Computed values

Calculations on Ta(NtBu)(NMe2)3 adsorbed on bare Cu(111) (coverage 0.67 per nm², intact) with r2SCAN+rVV10 (remark: this method missed its lab check) yield an E$_{ad}$ (negative values indicate attraction to the surface) of -2.00 eV.
Calculations on an O atom (neighbours Ga at 1.88 Å (which has 5 O), In at 2.13 Å (4 O), In at 2.15 Å (7 O); 3.18 Å from the defect) at interstitial H (charge -1; as H on metal; nearest metals In at 1.8 Å, In at 2.0 Å, Ga at 3.3 Å, Ga at 3.4 Å and Ga at 3.5 Å) in amorphous indium gallium oxide with an atomic In:Ga ratio of 3:1 with HSE06 ΔSCF on r2SCAN geometries (remark: not checked against measurements; a learned potential made the glass; usually not the lowest form at this charge; includes a lasting rearrangement of the glass; without the cell's charged background, about 0.2 eV higher per unit of positive charge) yield an O 1s core-level binding energy shift relative to the O average in the defect-free film of -0.52 eV.
Calculations on Nb on the Al site of an amorphous Al$_2$O$_3$ film stacked between Mo(110) electrodes (2.4 Å from the electrode's outer plane at interface 1, at a site bonded to 4 O, 8.9×10¹³ per cm²) with r²SCAN (remark: one site in one model; includes another atom's leaving its site; includes a wider rearrangement of the stack; only its sign was checked against measurements) yield an electron injection barrier shift (positive = EWF increase) of -0.07 eV.
Calculations on the reaction Ta(CH3NCH2)(N(CH3)2)4* → Ta(N(CH3)2)4* + CH3NCH2* on Al-terminated Al3Ta(110) with RPBE//rev-vdW-DF2 (remark: this method puts whole depositions too far uphill) yield a ΔE$_{rxn}$ (species adsorbed separately) of -0.16 eV.
Calculations on the reaction Ru(C2H5)F4* + H* → RuF4* + C2H6* on Al-terminated RuAl(100) with RPBE//rev-vdW-DF2 (remark: the saddle is only one stage's, and another may be higher; a much lower path may exist; DFT didn't follow the whole path) yield an activation barrier with respect to the separately adsorbed reactants of 1.39 eV.
Calculations on SiH3Cl adsorbed on amorphous Al$_2$O$_3$ surface with an OH density of 7.2 nm⁻² (1.11 nm² cell) with HSE06-D3(BJ)//r2SCAN+rVV10 (remark: not checked against measurements; includes a surface proton's move; one patch of a glass that a learned potential made; the slab has a lower form) yield an energy of molecular adsorption, with negative values meaning bound of -1.17 eV.
With HSE, we obtain for an N-vacancy defect near the interface of pseudomorphically strained Al$_{0.25}$Ga$_{0.75}$N on GaN(0001) (4.1 Å into the Al0.25Ga0.75N from interface 2, the N face, (000-1), of GaN against Al0.25Ga0.75N, at a site bonded to 1 Al + 3 Ga) (remark: one site in one model; shallow levels aren't counted) a thermodynamically stable charge state for E$_F$ at the GaN valence band maximum of 3 e and a stable charge state at the CBM of GaN of 0.00 e.
Calculations on the reaction HBr(g) → HBr(surface, split or whole) on initially bare anatase TiO$_2$(101) surface at an adsorbed HBr coverage of 5.2 nm⁻² (1.16 nm² cell) with HSE06//r2SCAN+rVV10 (remark: not checked against measurements) yield a mean reaction energy between zero coverage and this coverage of -1.00 eV and a mean ΔE$_{rxn}$ from 3.4 nm⁻² up to this coverage of -1.04 eV.